DFT results

Crystal; Symmetry; Case; Method; Remark; Energy of formation [eV]
Cd2 Hg2 S1 Se3; P3m1, trigonal; neutral missing sulfur atom, relative to the pure elements, supercell of 32 atoms; r2SCAN+SOC; doubtful: it includes the strain energy of another functional's geometry; 1.62
BaGaAl; P3m1; neutral Al vacancy, 54-atom cell, from the pure elements; DFT-PBEsol; -; 1.27
In5 Ir1 Zr1; P4/mmm, tetragonal; neutral missing zirconium atom, relative to the pure elements, supercell of 28 atoms; MACE-MPA-0 (machine-learned potential); -; 0.72
Pd14AuBi; P4/mmm; neutral Pd vacancy (site 1 of 5), 32-atom cell, from the pure elements; PET-OMat-S (machine-learned potential); -; 0.97
Ge1 Na2 O4 Zn1; Pc, monoclinic; neutral interstitial oxygen, relative to the pure elements, supercell of 32 atoms; SevenNet-0 (machine-learned potential); -; 1.49
Si13 Sn3; Cm, monoclinic; neutral missing silicon atom (site 13 of 13), tin-rich, 48 atoms/cell; PET-MAD-S 1.6 (machine-learned potential); -; 3.76
Cs1 Cu1 Na2 O2; I4/mmm, tetragonal; neutral missing sodium atom, relative to the pure elements, supercell of 30 atoms; MACE-MPA-0+D3(BJ) (machine-learned potential); -; 1.63
Hf1 S1 Te7 Zr3; P3m1, trigonal; neutral missing zirconium atom (site 2 of 3), relative to the pure elements, supercell of 48 atoms; optPBE-vdW; doubtful: it includes the strain energy of another functional's geometry; 4.59
La3Au3Zn8; P-1; neutral Au interstitial, 28-atom cell, from the pure elements; r2SCAN+SOC; doubtful: it includes the strain energy of another functional's geometry; 0.79
Cu1 Nb2 Ti1; P4mm, tetragonal; neutral antisite titanium on the niobium sublattice (next to 2 Cu, 8 Nb and 4 Ti), relative to the pure elements, supercell of 32 atoms; PET-OMat-S (machine-learned potential); -; 0.14
Cu2 La1 Ni3; P6/mmm, hexagonal; neutral missing lanthanum atom, relative to the pure elements, supercell of 36 atoms; PET-MAD-S 1.6 (machine-learned potential); -; 4.10
Pt3 Se8 Ti1; P3̄m1, trigonal; neutral antisite titanium on the platinum sublattice (site 1 of 2), relative to the pure elements, supercell of 36 atoms; r2SCAN+D3(BJ); -; -1.86
Ga1 Mg1 Ni1 Ru1; Pmmm, orthorhombic; neutral hydrogen interstitial, relative to the pure elements, supercell of 32 atoms; PET-OMat-S (machine-learned potential); -; 0.00
MgSc6Cu5; Cmmm; neutral Sc vacancy (next to 6 Cu, 2 Mg and 6 Sc), 36-atom cell, from the pure elements; hybrid DFT (HSE06); doubtful: it includes the strain energy of another functional's geometry; 0.58
Mn3 N1 Pt1; P4̄m2, tetragonal; neutral missing manganese atom (site 1 of 2), relative to the pure elements, supercell of 40 atoms; N12; doubtful: it includes the strain energy of another functional's geometry; 1.95
Cu1 Mg7 O8; P4/mmm, tetragonal; neutral antisite magnesium on the copper sublattice, relative to the pure elements, supercell of 64 atoms; DFT-PBEsol; -; -4.23
Ir2 Ta1 Ti5; P4̄m2, tetragonal; neutral missing titanium atom (site 1 of 2), relative to the pure elements, supercell of 32 atoms; vdW-DF-cx; doubtful: it includes the strain energy of another functional's geometry; 3.17
Pb6 Sr1 Y1; Fm3̄m, cubic; neutral antisite strontium on the lead sublattice, relative to the pure elements, supercell of 32 atoms; DFT-PBEsol; -; -0.18
Co1 Fe1 Sn4; I422, tetragonal; neutral antisite tin on the iron sublattice, relative to the pure elements, supercell of 24 atoms; hybrid DFT (HSE06); doubtful: it includes the strain energy of another functional's geometry; 2.75
Nb1 O8 Ti1 W2; Pmmm, orthorhombic; neutral missing tungsten atom (site 2 of 2), relative to the pure elements, supercell of 36 atoms; DFT-PBEsol; -; -0.01
As1 Ga4 In4 P7; P1, triclinic; neutral missing phosphorus atom (site 3 of 7), relative to the pure elements, supercell of 32 atoms; optPBE-vdW; doubtful: it includes the strain energy of another functional's geometry; 1.54
Al3 W1; Pmm2, orthorhombic; neutral missing aluminum atom (site 2 of 3), tungsten-rich, 32 atoms/cell; PET-MAD-S 1.6 (machine-learned potential); -; 1.79
Al2 As7 Ga1 In4; R3m, rhombohedral; neutral missing aluminum atom (site 2 of 2), relative to the pure elements, supercell of 42 atoms; r2SCAN+D3(BJ)-ATM; doubtful; 3.82
Ca3 F2 Sn1; Cmcm, orthorhombic; neutral missing tin atom, relative to the pure elements, supercell of 24 atoms; DFT (r2SCAN); -; 3.96
Al4 Ga1 In3 N8; P4̄, tetragonal; neutral antisite gallium on the indium sublattice (site 2 of 2), relative to the pure elements, supercell of 32 atoms; DFT (r2SCAN); -; -0.99
Zr2O; P312; neutral O vacancy (site 3 of 5), 36-atom cell, Zr-rich; DFT-PBEsol; -; -0.74
Cu4 Sc3 Si2; P6̄2m, hexagonal; neutral antisite copper on the silicon sublattice, relative to the pure elements, supercell of 27 atoms; DFT (r2SCAN); -; 1.83
C7 Ta6 W1; P1̄, triclinic; neutral missing carbon atom (site 2 of 4), relative to the pure elements, supercell of 42 atoms; DFT (r2SCAN); -; 0.71
Co9B2Si4; I-42m; neutral Co vacancy (12-fold site), 30-atom cell, from the pure elements; PET-OMat-S (machine-learned potential); -; 1.36
C3 Ta5 V1; P3m1, trigonal; neutral missing tantalum atom (site 2 of 5), relative to the pure elements, supercell of 36 atoms; hybrid DFT (HSE06); doubtful: it includes the strain energy of another functional's geometry; 5.60
Au14CuGe; Amm2; neutral Au vacancy (site 3 of 7), 32-atom cell, from the pure elements; r2SCAN+D3(BJ); -; 0.33
Pb3 Se1 Sn1 Te3; Pmm2, orthorhombic; neutral antisite tellurium on the tin sublattice, relative to the pure elements, supercell of 32 atoms; MACE-MPA-0 (machine-learned potential); -; 1.35